{"formula": "CH3 on W(110)", "xc": "rev-vdW-DF2", "minimum adsorbate–surface C–W distance [angstrom]": 2.28, "maximum C-H bond length within the adsorbate [angstrom]": 1.13}